Computed values

With r2SCAN+rVV10, we obtain for the (10-11) surface of Co2Al3 [R-3m] (4.7 Å film) a total magnetic moment per atom of 0.5 μB per atom.
With r2SCAN+rVV10, we obtain for the (112̄0) face of Rh₃NiGa₂ [P3̄m1] (4.2 Å film) a total magnetic moment per atom of 0.3 μB per atom.
With DFT (PBEsol), we obtain for Fe₄Pt₅ [I4/mmm] a total magnetic moment per atom of 1.4 μB per atom.
Calculations on a slab model of the (010) surface of CaPtGa₂ (about 10 Å thick, with Eu for the outermost Ca) with HSE06 hybrid DFT yield a total magnetic moment per atom of 0.9 μB per atom.